Simulation summary

[HSE06 hybrid DFT] PbLi2Na2Sb2, slab cut parallel to the (10-11) plane, around 8 Å in thickness, indices relative to the ordered structure's axes, outermost Li exchanged for Cu: electron affinity = 3.4 eV
[r²SCAN+rVV10+SOC] PtSnHfS6 (P312, trigonal), freestanding sheet, 2-layer slab: calculated band gap = 1.7 eV
[r2SCAN meta-GGA] K3AuSe2 (R-3c), neutral Se-on-Au antisite, 24-atom cell: net spin moment of the cell = 1 μB, largest spin moment on one atom = 0.258 μB
[EAM (force field)] Cu8Pt3NiCo2 (C2, monoclinic): bulk modulus = 166 GPa
[DFT (PBEsol)] CaZnGa3 (I-4m2): bulk modulus = 64 GPa
[HSE06+D3] La4H3FCl8 (Imm2): calculated band gap = 5.6 eV
[HISS] Ag5Se(10-10) slab (P-62m, hexagonal), 17.5 Å slab: work function = 5.1 eV
[DFT (PBEsol)] YPd3Au4 (Immm), (100) surface, 7.9 Å film: calculated band gap = 0.0 eV
[HSE06 hybrid DFT] BiAg5Sc6 (C2/m, monoclinic), substitutional Nb on the Sc site (NbSc) (next to 6 Ag, 2 Bi and 6 Sc), substituted fraction x = 1/12: density of states within about 0.4 eV of the Fermi level = 0.563 states/eV per atom
[v2-sregTM] two-layer pseudowollastonite (CaSiO3) (C2/c, monoclinic), substitutional Pt on the Si site (PtSi) (site 1 of 2), substituted fraction x = 1/6: net spin moment of the cell = 2.012 μB, largest spin moment on one atom = 0.882 μB
[HSEsol] Co3Ni8 (C2/m): calculated band gap = 0.0 eV
[rVV10] NbSnS2Se2 (P-3m1), Sb substituting for Sn, 1 in 4: substitution energy = 1.0 eV
[MS-PBEl] Zr3O2(10-11) slab (R-3c, rhombohedral), 13.8 Å slab: calculated band gap = 0.0 eV
[HSE06 hybrid DFT] Ru2TaGe, slab cut parallel to the (100) plane, around 8 Å in thickness, indices relative to the ordered structure's axes, outermost Ru exchanged for Fe (remark: doubtful): work function = 4.3 eV
[SevenNet-0 (machine-learned potential)] AlZnPtRu (F-43m, cubic), neutral Al-on-Ru antisite defect (AlRu), vs. pure elements, 32 atoms/cell: defect formation energy = -0.1 eV
[r2SCAN meta-GGA] Cu2GeTe3 (P1), neutral Ge vacancy (site 1 of 4), 24-atom cell: density of states within about 0.4 eV of the Fermi level = 0.455 states/eV per atom
[r2SCAN meta-GGA] AlCsCl4(100) slab (Pnma, orthorhombic), 5.8 Å slab: surface energy = 0.1 J/m2
[HISS] HgCd2Te3, slab cut parallel to the (100) plane, ~14 Å slab cut parallel to {11-20} of the hexagonal parent structure, with Se occupying the outermost Te sites: ionization energy = 6.1 eV
[HSE06 hybrid DFT] K3H2F (Immm, orthorhombic): volume = 21 Å³/atom
[DFT (PBEsol)] TaMn3Cr2 (Cmmm) (remark: doubtful): net moment = 0.1 μB/atom
[HSE03] HfPdZn4 (P4/mmm): density of states within about 0.4 eV of the Fermi level = 0.400 states/eV per atom
[HISS] Nb2Ni (I4/mcm), (100) surface, 12.3 Å film: calculated band gap = 0.0 eV
[r²SCAN+D3(BJ)] SbGaTe3 (P-1), neutral Te vacancy (site 1 of 3), 30-atom cell: mean outward shift of the defect site's first shell of neighbours = 0.166 Å, largest shift of a host atom = 1.605 Å
[r2SCAN meta-GGA] MnLaSbO6 (P312, trigonal): mean electron mass = 1.33 m_e
[r2SCAN meta-GGA] RuCoNi (I4mm), Pt substituting for Ni, 1 in 9: density of states within about 0.4 eV of the Fermi level = 1.117 states/eV per atom, spin polarisation near the Fermi level = -17.02 %, net spin moment of the cell = 29.38 μB, largest spin moment on one atom = 2.050 μB
[r2SCAN meta-GGA] Al7P2AsSb4 (R3m, rhombohedral), substitutional Sn on the Al site (SnAl) (site 3 of 7), substituted fraction x = 1/28: lattice constant a = 4.187 Å, lattice constant c = 71.92 Å, mean distance from the doped site to its 4 nearest neighbours = 2.791 Å, change in volume per atom = 0.747 %
[MS0] Ga2PtLaGe (Fmm2, orthorhombic) (remark: doubtful: it includes the strain energy of another functional's geometry): energy of mixing from LaPtGa3 and LaPtGe3 in the I4mm structure = -45.92 meV/atom
[r2SCAN meta-GGA] CdPb2S2Se (P1, triclinic): energy of formation = -0.7 eV/atom
[r²SCAN+rVV10] Al2La3O7 (I4/mmm, tetragonal), substitutional Pb on the Al site (PbAl), substituted fraction x = 1/8: density of states within about 0.4 eV of the Fermi level = 0.092 states/eV per atom
[DFT (PBEsol)] Ta2Ni3 (P4/nmm), (110) surface, 6.6 Å film: density of states within about 0.2 eV of the Fermi level = 0.674 states/eV per atom
[r2SCAN meta-GGA] wurtz-stannite GaCd2AgSe4, neutral vacancy on the Ag sublattice (VAg), vs. pure elements, 32 atoms/cell: defect formation energy = 1.2 eV
[r2SCAN meta-GGA] ordered IrNiCuAl0.5Ga2.5 (I4mm, tetragonal): energy of formation = -0.3 eV/atom